DFT results

r2SCAN+rVV10 predicts that Gd on As's site in monoclinic As2Se3 (P21/c) (on the 4e site with 3 Se neighbours at a mean 2.42 Å) has a Bader charge of the Gd atom in charge state +2 of 1.85 e and a Bader charge of the Gd atom in charge state 0 of 1.84 e.
r2SCAN+rVV10 gives the point defect Gd$_{Mg}$ in cubic Mg$_3$CdTe$_4$ (P$\bar{4}$3m) (chemically ordered alloy) a Bader charge of the Gd atom in charge state +1 of 1.77 e and a Bader charge of the Gd atom in charge state -1 of 1.68 e.
DFT (r2SCAN) gives the point defect Gd$_{Al}$ in tetragonal InAlP$_2$ (P$\bar{4}$m2) a Bader charge of the Gd atom in charge state 0 of 1.73 e.